Simulation summary

α-quartz silica (space group P3$_{2}$21), carbon atom occupying an oxygen lattice site ($\mathrm{C_{O}}$), total spin moment of 1 μB in the +1 charge state and 2 μB in the 0 charge state, with a metastable structure in the +1 charge state | DFT-HSE06 (remark: one charge is never the lowest (negative U); such values missed their lab check) | emission width at 0 K (electron capture at charge +1) 0.67 eV
fully strained (unrelaxed in-plane) epitaxial Pd layer on Au(110) | DFT-PBEsol (remark: the same calculation in r2SCAN+rVV10 missed its lab check on wetting) | energy per atom to add monolayer 1 from the unstrained bulk metal (negative if it wets) 0.20 eV | energy per atom to add monolayer 2 from the unstrained bulk metal 0.26 eV | energy per atom to add monolayer 3 from the unstrained bulk metal 0.05 eV | change in surface energy from the first monolayer, against the bulk metal 0.28 J/m² | binding energy per atom of the first monolayer against free atoms (positive if bound) 4.24 eV | energy per atom to bury the first monolayer under the substrate's top layer -0.26 eV
reaction Ru(chd)(CO)3* → Ru(chd)(CO)2* + CO* on Ru(0001) precovered with 1.3 chd per nm², 1.59 nm² cell, chd: 1,3-cyclohexadiene | optB88-vdW//rev-vdW-DF2 (remark: the same calculation in rev-vdW-DF2 missed its lab check on clean surfaces' barriers; the search may have missed a lower arrangement of the layer) | activation barrier from the adsorbed reactant 0.23 eV | energy of the transition state relative to the gas-phase reactant -3.22 eV | energy of the transition state less that on the clean surface, both relative to the gas 0.12 eV
gaseous Zn(O2CH)2, name: bis(formato)zinc | binary-encounter-Bethe (BEB) theory on Hartree-Fock orbitals with an ωB97M-V threshold (remark: not checked against measurements) | peak total electron-impact ionization cross section 10.9 Å² | electron energy at the peak of the ionization cross section 104 eV
Ga substituting for one Si atom 4.2 Å beneath the Ru/Si-terminated (110) surface of CsCl-type RuSi | r2SCAN+rVV10 on rescaled rev-vdW-DF2 geometries (remark: the same calculation in rev-vdW-DF2 missed its lab check on pure metals) | substitution energy (Ga taken from gaseous GaH3 minus 3/2 H2, Si returned to solid Si) -1.17 eV
gas-phase electron-impact dissociative ionization BH$_{2}$(CO) + e⁻ → H⁺ + BH(CO) + 2e⁻ | B2GP-PLYP-D3(BJ)//ωB97X-D3(BJ) (remark: not checked against measurements) | thermochemical threshold energy at 0 K 17.39 eV
gas-phase reaction Hdmap → CH3NCH2CH(CH3)OH + CH3, Hdmap: 1-dimethylamino-2-propanol | a collision-limit estimate on ωB97M(2)//PBE0-D3(BJ) with Lindemann falloff (remark: not checked against measurements) | log10 of an upper bound on the rate constant in s⁻¹ (300 °C, in 100 Pa of N2) -10.6
c-boron nitride, tin atom occupying a boron lattice site ($\mathrm{Sn_{B}}$), Δμ$_{i}$ = 0 for all elements, relative to the elemental phases | r2SCAN with HSE06 band edges (remark: not converged with the cell's size; not checked against measurements) | formation energy with Fermi level in mid gap 10.94 eV | most stable charge with Fermi level in mid gap 1 e
the gas-phase dissociative ionization e⁻ + PO2I → POI + O⁺ + 2 e⁻ | B2GP-PLYP-D3(BJ)//ωB97X-D3(BJ) (remark: not checked against measurements) | thermochemical threshold energy at 0 K 18.61 eV
w-aluminum nitride, palladium atom occupying an aluminum lattice site ($\mathrm{Pd_{Al}}$), most stable configuration of each charge state | DFT-HSE06 (remark: not checked against measurements) | transition level above valence band (0/-1) 2.52 eV | pressure coefficient of the transition level's height above the valence band (0/-1) 9 meV/GPa | pressure coefficient of the transition level's depth below the conduction band (0/-1) 35 meV/GPa
clean W(110), reaction Si2Cl6 → Si(SiCl3)Cl2* + Cl* at a full inhibitor layer of aniline (bound by aniline → C6H6N* + ½ H2; 2.0 per nm²), cell footprint 1.48 nm², gas pressure set to 10 Pa | transition-state theory on optB88-vdW//r2SCAN+rVV10 (remark: not checked against measurements; from a constrained structure, not a true saddle; other bonds change too; the product can fall back, so it assumes a further step that takes 1 s; with estimated vibrations) | log10 of the net rate per site in s⁻¹, ignoring competing reactions (250 °C) -1.0 | log10 of the net rate per site in s⁻¹, ignoring competing reactions (400 °C) -0.9 | log10 of the net rate per site in s⁻¹, ignoring competing reactions (550 °C) -1.7
gas-phase reaction Ga(CF3)Cl2 → GaCl2 + CF3 | a collision-limit estimate on CCSD(T)//PBE0-D3(BJ) (remark: not checked against measurements) | log10 of an upper bound on the high-pressure rate constant in s⁻¹ (200 °C) -12.9 | log10 of an upper bound on the high-pressure rate constant in s⁻¹ (300 °C) -7.5 | log10 of an upper bound on the high-pressure rate constant in s⁻¹ (400 °C) -3.7
rock-salt MgO with 1 Be for Mg in 16 formula units, (111) film at -2% biaxial strain, space group Cm, pseudocubic axes a ≤ b ≤ c | DFT-PBEsol (remark: the same calculation in PBEsol on the r2SCAN+rVV10 structure missed its lab check) | optical permittivity along a 3.17 | optical permittivity along b 3.17 | optical permittivity along c 3.17
monoclinic ordered In$_{0.125}$Al$_{0.875}$N (space group Cm), yttrium atom occupying an aluminum lattice site ($\mathrm{Y_{Al}}$), ordered-alloy cell, site 2a, N coordination number 4, mean interatomic distance to these N atoms 1.91 Å | DD-RSH-CAM | zero phonon line (electron capture at charge +1) 4.68 eV | relaxation energy (electron capture at charge +1) 0.68 eV | mean phonon energy (electron capture at charge +1) 66 meV | lower bound on the Huang Rhys factor (electron capture at charge +1) 10.3 | classical barrier to nonradiative capture (electron capture at charge +1) 5.91 eV | emission peak if radiative (electron capture at charge +1) 4.00 eV
the first transition state in the aqueous cleavage of the Si-N bond of SiH3-NHSiH3 (a cluster model of hydrogen-rich nitride or polysilazane) by OH⁻, 3 further explicit waters, etchant at 1 mol/L, associative path; at this point: Si-O forms | B3LYP-D4/C-PCM | Si-N distance (bond to the leaving group) 1.730 Å | magnitude of the imaginary frequency 78 cm-1 | Si-O distance (forming bond) 2.683 Å | angle between the forming bond and the bond to the leaving group 77 degrees
hydroxylated hexagonal-phase La$_{2}$O$_{3}$ (0001) (OH coverage = 10.0 nm⁻²), reaction O-H* + AlCl3 → O-AlCl2* + HCl (first ligand exchange), surface cell area 1.20 nm² | r2SCAN+rVV10 (remark: the saddle may be that of another motion) | zero-point correction to the activation barrier (from an intermediate) -0.12 eV | zero-point correction to the transition-state energy (relative to the separated reactants) -0.05 eV
single ruthenium adatom at a close-packed step of Ta(110) | transition-state theory on RPBE with PBEsol's prefactor (remark: the same calculation in r2SCAN+rVV10 missed its lab check on barriers) | rate per path of hopping along the step's foot (25 °C) 2300 s⁻¹ | rate per path of hopping along the step's foot (100 °C) 140000 s⁻¹ | rate per path of hopping along the step's foot (250 °C) 1.6e+07 s⁻¹ | rate per path of hopping along the step's foot (400 °C) 2.1e+08 s⁻¹
(01-12) InF$_{3}$, ligand transfer F* + Hhfac → hfac* + HF, which hands hfac to a top In atom (originally bonded to 6 F), surface unit cell of 1.17 nm² | RPBE//r2SCAN+rVV10 (remark: r2SCAN+rVV10 missed its lab check on barriers) | activation barrier (from the adsorbed state) 0.81 eV | transition-state energy (relative to the separated reactants) 0.94 eV | reverse barrier (from the adsorbed products) 0.26 eV
zinc-blende gallium arsenide, antimony atom occupying a gallium lattice site ($\mathrm{Sb_{Ga}}$), defect charge of +2 | DFT-PBEsol (remark: from a small supercell, whose images affect the defect strongly) | distance from Sb to As (the 4 nearest As) 2.62 Å | stretching force constant between Sb and As (the 4 nearest As) 6.0 eV/Å²
low-density a-InGaZnO$_{4}$ (ρ = 4.75 g/cm³), O atom (neighbours Ga at 1.84 Å (which has 4 O), In at 2.09 Å (4 O), In at 2.14 Å (5 O); 2.75 Å from the defect) at an O vacancy (charge +2; the missing O was bonded to 2 In and 1 Ga; nearest metals In at 2.1 Å, In at 2.3 Å, Ga at 2.7 Å, Ga at 3.3 Å and Ga at 3.9 Å) | HSE06 ΔSCF on r2SCAN geometries (remark: not checked against measurements; a learned potential made the glass; without the cell's charged background, about 0.2 eV higher per unit of positive charge) | core-level O 1s binding-energy shift (relative to its element's mean in the defect-free film) 0.22 eV
gaseous ZnBr2, name: zinc dibromide | binary-encounter-Bethe (BEB) theory on Hartree-Fock orbitals with an ωB97M-V threshold (remark: not checked against measurements) | electron-impact ionization rate coefficient (Maxwellian electrons, kT = 2 eV) 2.9e-16 m³/s | electron-impact ionization rate coefficient (Maxwellian electrons, kT = 3 eV) 2.6e-15 m³/s | electron-impact ionization rate coefficient (Maxwellian electrons, kT = 5 eV) 1.7e-14 m³/s | electron-impact ionization rate coefficient (Maxwellian electrons, kT = 10 eV) 8.3e-14 m³/s
the gas-phase dissociative electron attachment e⁻ + SnH3Cl → SnH2Cl + H⁻ | PBE0-D3(BJ)//ωB97X-D3(BJ) (remark: not checked against measurements) | thermochemical threshold energy at 0 K 2.44 eV
Si$_{0.5}$Ge$_{0.5}$(100)-2×1 with one F saturating the dangling bond of each dimer atom, etch step (*Ge)2(*GeF)SiF + HF(g) → (*Ge)(*GeF)SiF2 + *GeH (HF breaking the Si-Ge back bond), reacting Si: initial d(Si-F) = 1.59 Å, d(Si-Ge) = 2.38, 2.38, 2.46 Å, 2.38 Å bond broken, 1.22 nm² supercell | r2SCAN+rVV10 (remark: one random arrangement of the alloy) | Si-F distance at the transition state (a bond that the reaction forms) 1.84 Å | Ge-H distance at the transition state (a bond that the reaction forms) 2.01 Å | F-H distance at the transition state (a bond that the reaction breaks) 1.05 Å | Si-Ge distance at the transition state (a bond that the reaction breaks) 2.88 Å | lower bound on the transition state's imaginary frequency 410 cm-1
N out-diffusion at the Rh(111) surface, weakest-bound N_ads of 6 per cell (10.6 atoms nm⁻²), starting 2.15–4.3 Å below the surface and ending in the first 2.15 Å below it, both at minimum-energy sites, coadsorbates staying on the surface | rev-vdW-DF2 (remark: not checked against measurements) | overall barrier (without zero-point energy) 1.16 eV | zero-point correction to the barrier 0 eV | rate prefactor (300 °C) 5.8e+12 s⁻¹
TiN (space group Fm-3m), in uniaxial strain normal to (110), lateral lattice held | DFT-r2SCAN (remark: run without spin, though a magnetic state lies lower at the highest stress) | lowest phonon frequency (over a small supercell's wavevectors without the translations, negative if imaginary, at 6% tensile strain) 2.39 THz
α-Al$_{2}$O$_{3}$(0001) (hydroxylated, bridging OH: 15.3 nm⁻²), band of the O-H stretch of hydrogen-bonded OH bonded to two Al (the highest in wavenumber of 4 such; one mode per cell) at the reacting site before the step O-H* + O-MoF5* → (O)2MoF4* + HF (earlier: MoF6 binds at O-H and loses F as HF), 1.4 nm² supercell | rev-vdW-DF2 (remark: not checked against measurements) | infrared intensity (per cell, field normal to the surface) 71 km/mol
N dangling bond (backed by two Si) with S in place of the N near the interface of nitrided SiO2 on Si(001), in the amorphous SiO$_{2}$, 2.0 Å away from interface 2 | DFT-HSE06 (remark: one site in one model; not checked against measurements) | passivation reaction energy (negative if exothermic) exchanging atoms with orthorhombic S8 and N2 molecules (Fermi level at mid-gap of Si) -0.76 eV
monoclinic ordered Sc$_{0.125}$Al$_{0.875}$N (space group Cm), chlorine atom occupying a nitrogen lattice site ($\mathrm{Cl_{N}}$), ordered-alloy cell, site 2a, Al coordination number 4, mean interatomic distance to these Al atoms 1.94 Å | DFT-HSE06 | highest stable charge 2 e | lowest stable charge -1 e
TiN(001)/amorphous SiO$_{2}$/TiN(001) with an excess of 1.7 O atoms nm⁻², C on O's site (2.7 Å into the amorphous SiO2 from the electrode's outer plane; nearest its centre are C at 0.0 Å, Si at 1.7 Å and Si at 1.8 Å) in a stack | PBEsol on r2SCAN geometries (remark: atoms' shifts narrowly missed their lab check; one small model of the interface; atoms move off their sites) | initial-state Si 2p binding-energy shift caused by the defect (one atom 1.7 Å from the defect's centre) -1.03 eV | initial-state Si 2p binding-energy shift caused by the defect (mean over 2 atoms 1.8 Å from the defect's centre) -0.79 eV | initial-state O 1s binding-energy shift caused by the defect (one atom 2.7 Å from the defect's centre, the lower in value of 2 sorts there) -0.67 eV | initial-state O 1s binding-energy shift caused by the defect (one atom 2.7 Å from the defect's centre, the higher in value of 2 sorts there) -0.18 eV | initial-state O 1s binding-energy shift caused by the defect (one atom 2.8 Å from the defect's centre, the lower in value of 2 sorts there) -0.61 eV | initial-state O 1s binding-energy shift caused by the defect (mean over 2 atoms 2.8 Å from the defect's centre, the higher in value of 2 sorts there) -0.43 eV
tetragonal CuAl$_{2}$ (copper dialuminide) (space group I4/mcm), self-supporting film (orientation (101), thickness 1.87 nm), 30-atomic-layer slab, Al-terminated on both sides, unrelaxed spacing of 0.34 Å to the subsurface Cu layer | RPBE on rescaled r2SCAN geometries (remark: not checked against measurements) | excess energy over the bulk crystal (0 K) 0.100 eV/atom | excess energy per nominal surface area (0 K) 1.00 J/m²
interstitial O in amorphous In-Ga oxide (In:Ga = 1:1), at a site where it rests at charge 0 as a peroxide ion, with O bonded to In at 2.24 Å, In at 2.39 Å, In at 2.63 Å, and O bonded to In at 2.13 Å, In at 2.17 Å, Ga at 2.34 Å | DFT-HSE06 (remark: a learned potential made the glass; not checked against measurements, and a related check on crystals missed; a single hole may be bound too weakly; one site in one model; a lower form of another sort isn't counted) | transition level below conduction band (0/-1) 0.63 eV | transition level below conduction band (-1/-2) 1.56 eV | transition level above valence band (0/-1) 1.92 eV | transition level above valence band (-1/-2) 0.99 eV
aqueous conversion of [Hf(C3H4O3)(OH)2(H2O)3] (pentagonal bipyramidal, singlet, ligand bound by 1 alcohol O and 1 carboxyl O) to [Hf(C3H5O3)(OH)3(H2O)] (octahedral, singlet, ligand bound by 1 alcohol OH and 1 carboxyl O, protonated at coordinated alcohol O), balanced by liquid water; ligand, in any protonation state: L-lactate | ωB97M-V/SMD//B3LYP-D4 with no outer waters (remark: not checked against measurements) | standard Gibbs energy change at 25 °C -14.9 kJ/mol